DFT results

| formula | space group | theory | E_f [eV per atom] |
|---|---|---|---|
| UIrSi3 | I4mm | r²SCAN | -0.69 |
| Ca2Au3Zn2 | C2/m | r²SCAN | -0.62 |
| Br5 Cs3 Cu1 | Ibam, #72 | r2SCAN+rVV10 | -1.51 |
| MgRh2B | Pmma | r²SCAN | -0.54 |
| C12H18MoN6O3 | R-3, #148 | r2SCAN+rVV10 | -0.27 |
| Hf2Zr3 | C2/c | r²SCAN | 0.01 |
| Al1 Pt1 Ta1 | F-43m, #216 | r²SCAN | -0.78 |
| Cs2NpO2F4 | C2/m | r2SCAN+U | -3.20 |